Computed values

amorphous O-Al-P (16.7 at.% Al and 16.7 at.% P, balance O)
functional: r2SCAN+rVV10
remark: a learned potential made the glass; this method failed its lab check; its conductivities tend to be low
Allen-Feldman thermal conductivity at 100 K: 0.422 W/mK
Allen-Feldman thermal conductivity at 150 K: 0.574 W/mK
Allen-Feldman thermal conductivity at 200 K: 0.681 W/mK
Allen-Feldman thermal conductivity at 250 K: 0.759 W/mK
Allen-Feldman thermal conductivity at 400 K: 0.898 W/mK
Allen-Feldman thermal conductivity at 500 K: 0.949 W/mK

amorphous Si oxynitride with 51% N
functional: r2SCAN+rVV10
remark: a learned potential made the glass; this method failed its lab check; its conductivities tend to be low
Allen-Feldman thermal conductivity at 600 K: 1.41 W/mK

amorphous hafnium zirconium magnesium strontium oxynitride (Zr/(Hf+Zr+Mg+Sr) = 0.34, Mg/(Hf+Zr+Mg+Sr) = 0.12, Sr/(Hf+Zr+Mg+Sr) = 0.08, N/(N+O) = 0.06)
functional: r2SCAN+rVV10
remark: a learned potential made the glass; this method failed its lab check; its conductivities tend to be low
Allen-Feldman thermal conductivity at 600 K: 0.998 W/mK

amorphous Hf77Si9Zr9Ta5 oxide
functional: r2SCAN+rVV10
remark: a learned potential made the glass; this method failed its lab check; its conductivities tend to be low
Allen-Feldman thermal conductivity at 100 K: 0.409 W/mK
Allen-Feldman thermal conductivity at 150 K: 0.567 W/mK
Allen-Feldman thermal conductivity at 200 K: 0.688 W/mK
Allen-Feldman thermal conductivity at 250 K: 0.777 W/mK
Allen-Feldman thermal conductivity at 400 K: 0.923 W/mK
Allen-Feldman thermal conductivity at 500 K: 0.969 W/mK

amorphous Mg36Al35Hf29 oxide
functional: r2SCAN+rVV10
remark: a learned potential made the glass; this method failed its lab check; its conductivities tend to be low
Allen-Feldman thermal conductivity at 100 K: 0.417 W/mK
Allen-Feldman thermal conductivity at 150 K: 0.637 W/mK
Allen-Feldman thermal conductivity at 200 K: 0.804 W/mK
Allen-Feldman thermal conductivity at 250 K: 0.925 W/mK
Allen-Feldman thermal conductivity at 400 K: 1.12 W/mK
Allen-Feldman thermal conductivity at 500 K: 1.18 W/mK

amorphous Ti39Ta37Zr24 oxide
functional: r2SCAN+rVV10
remark: a learned potential made the glass; this method failed its lab check; its conductivities tend to be low
Allen-Feldman thermal conductivity at 100 K: 0.402 W/mK
Allen-Feldman thermal conductivity at 150 K: 0.572 W/mK
Allen-Feldman thermal conductivity at 200 K: 0.699 W/mK
Allen-Feldman thermal conductivity at 250 K: 0.792 W/mK
Allen-Feldman thermal conductivity at 400 K: 0.947 W/mK
Allen-Feldman thermal conductivity at 500 K: 0.997 W/mK

amorphous Sn0.71Ge0.15Ga0.14O1.93
functional: r2SCAN+rVV10
remark: a learned potential made the glass; this method failed its lab check; its conductivities tend to be low
Allen-Feldman thermal conductivity at 600 K: 0.873 W/mK

amorphous Se0.52As0.48
functional: r2SCAN+rVV10
remark: a learned potential made the glass; this method failed its lab check; its conductivities tend to be low
Allen-Feldman thermal conductivity at 100 K: 0.137 W/mK
Allen-Feldman thermal conductivity at 150 K: 0.146 W/mK
Allen-Feldman thermal conductivity at 200 K: 0.151 W/mK
Allen-Feldman thermal conductivity at 250 K: 0.153 W/mK
Allen-Feldman thermal conductivity at 400 K: 0.155 W/mK
Allen-Feldman thermal conductivity at 500 K: 0.156 W/mK

amorphous C35Si35B30 at 2.308 g/cm³
functional: r2SCAN+rVV10
remark: a learned potential made the glass; this method failed its lab check; its conductivities tend to be low
Allen-Feldman thermal conductivity at 100 K: 0.424 W/mK
Allen-Feldman thermal conductivity at 150 K: 0.659 W/mK
Allen-Feldman thermal conductivity at 200 K: 0.827 W/mK
Allen-Feldman thermal conductivity at 250 K: 0.942 W/mK
Allen-Feldman thermal conductivity at 400 K: 1.12 W/mK
Allen-Feldman thermal conductivity at 500 K: 1.18 W/mK

amorphous Ti0.78Zr0.22Ox
functional: r2SCAN+rVV10
remark: a learned potential made the glass; this method failed its lab check; its conductivities tend to be low
Allen-Feldman thermal conductivity at 100 K: 0.515 W/mK
Allen-Feldman thermal conductivity at 150 K: 0.760 W/mK
Allen-Feldman thermal conductivity at 200 K: 0.938 W/mK
Allen-Feldman thermal conductivity at 250 K: 1.07 W/mK
Allen-Feldman thermal conductivity at 400 K: 1.27 W/mK
Allen-Feldman thermal conductivity at 500 K: 1.34 W/mK

amorphous C0.48B0.26N0.26 (3.254 g/cm3)
functional: r2SCAN+rVV10
remark: a learned potential made the glass; the glass is under strong stress; this method failed its lab check; its conductivities tend to be low
Allen-Feldman thermal conductivity at 100 K: 0.466 W/mK
Allen-Feldman thermal conductivity at 150 K: 0.917 W/mK
Allen-Feldman thermal conductivity at 200 K: 1.39 W/mK
Allen-Feldman thermal conductivity at 250 K: 1.82 W/mK
Allen-Feldman thermal conductivity at 400 K: 2.75 W/mK
Allen-Feldman thermal conductivity at 500 K: 3.12 W/mK

amorphous Al70P30 oxide
functional: r2SCAN+rVV10
remark: a learned potential made the glass; this method failed its lab check; its conductivities tend to be low
Allen-Feldman thermal conductivity at 600 K: 1.28 W/mK

amorphous Ge21Sb10Se60Te9
functional: r2SCAN+rVV10
remark: a learned potential made the glass; this method failed its lab check; its conductivities tend to be low
Allen-Feldman thermal conductivity at 600 K: 0.136 W/mK

amorphous In11Ag7Se52Te30
functional: r2SCAN+rVV10
remark: a learned potential made the glass; this method failed its lab check; its conductivities tend to be low
Allen-Feldman thermal conductivity at 600 K: 0.158 W/mK

amorphous Ti0.43Nb0.36Ta0.21O2.29
functional: r2SCAN+rVV10
remark: a learned potential made the glass; this method failed its lab check; its conductivities tend to be low
Allen-Feldman thermal conductivity at 600 K: 1.05 W/mK

amorphous Zn0.69In0.24W0.07O1.26
functional: r2SCAN+rVV10
remark: a learned potential made the glass; this method failed its lab check; its conductivities tend to be low
Allen-Feldman thermal conductivity at 600 K: 0.806 W/mK

amorphous Hf52Ti48 oxide
functional: r2SCAN+rVV10
remark: a learned potential made the glass; this method failed its lab check; its conductivities tend to be low
Allen-Feldman thermal conductivity at 100 K: 0.413 W/mK
Allen-Feldman thermal conductivity at 150 K: 0.598 W/mK
Allen-Feldman thermal conductivity at 200 K: 0.741 W/mK
Allen-Feldman thermal conductivity at 250 K: 0.847 W/mK
Allen-Feldman thermal conductivity at 400 K: 1.02 W/mK
Allen-Feldman thermal conductivity at 500 K: 1.08 W/mK

amorphous Al0.61Si0.25Ti0.14O1.7
functional: r2SCAN+rVV10
remark: a learned potential made the glass; this method failed its lab check; its conductivities tend to be low
Allen-Feldman thermal conductivity at 600 K: 1.46 W/mK

amorphous S0.83Te0.09Ge0.08
functional: r2SCAN+rVV10
remark: a learned potential made the glass; this method failed its lab check; its conductivities tend to be low
Allen-Feldman thermal conductivity at 100 K: 0.136 W/mK
Allen-Feldman thermal conductivity at 150 K: 0.146 W/mK
Allen-Feldman thermal conductivity at 200 K: 0.150 W/mK
Allen-Feldman thermal conductivity at 250 K: 0.152 W/mK
Allen-Feldman thermal conductivity at 400 K: 0.154 W/mK
Allen-Feldman thermal conductivity at 500 K: 0.155 W/mK

amorphous Al0.58Si0.42O1.71
functional: r2SCAN+rVV10
remark: a learned potential made the glass; this method failed its lab check; its conductivities tend to be low
Allen-Feldman thermal conductivity at 100 K: 0.473 W/mK
Allen-Feldman thermal conductivity at 150 K: 0.708 W/mK
Allen-Feldman thermal conductivity at 200 K: 0.882 W/mK
Allen-Feldman thermal conductivity at 250 K: 1.01 W/mK
Allen-Feldman thermal conductivity at 400 K: 1.23 W/mK
Allen-Feldman thermal conductivity at 500 K: 1.31 W/mK

amorphous Se0.5Sb0.35Ag0.15
functional: r2SCAN+rVV10
remark: a learned potential made the glass; this method failed its lab check; its conductivities tend to be low
Allen-Feldman thermal conductivity at 100 K: 0.165 W/mK
Allen-Feldman thermal conductivity at 150 K: 0.176 W/mK
Allen-Feldman thermal conductivity at 200 K: 0.180 W/mK
Allen-Feldman thermal conductivity at 250 K: 0.182 W/mK
Allen-Feldman thermal conductivity at 400 K: 0.184 W/mK
Allen-Feldman thermal conductivity at 500 K: 0.185 W/mK

amorphous Si0.44C0.26H0.24O0.06 (2.116 g/cm3)
functional: r2SCAN+rVV10
remark: a learned potential made the glass; this method failed its lab check; its conductivities tend to be low
Allen-Feldman thermal conductivity at 600 K: 0.743 W/mK

amorphous hafnium zirconium oxide (Zr/(Hf+Zr) = 0.16)
functional: r2SCAN+rVV10
remark: a learned potential made the glass; this method failed its lab check; its conductivities tend to be low
Allen-Feldman thermal conductivity at 600 K: 1.03 W/mK

amorphous Hf0.64Sr0.36O1.64
functional: r2SCAN+rVV10
remark: a learned potential made the glass; this method failed its lab check; its conductivities tend to be low
Allen-Feldman thermal conductivity at 600 K: 0.792 W/mK